DFT results

According to PBE, a sheet of Ni₃FeS₄ has a magnetic moment per atom of 0.08 μB/atom. At the r2SCAN level, the CuNiCo(110) surface (Imm2, no. 44) (10.1 Å slab) shows a magnetic moment per atom of 0.82 μB/atom. According to LDA, a sheet of NbSSe (R3m, no. 160) (thickness of 4 layers) (remark: doubtful) has an E_vac − E_F of 6.05 eV. At the LDA level, the (010) surface of zinc germanium nitride (ZnGeN₂) (P2₁/c, no. 14) (6.4 Å slab) (remark: doubtful: it includes the strain energy of another functional's geometry) shows a surface energy γ of 1.52 J/m2.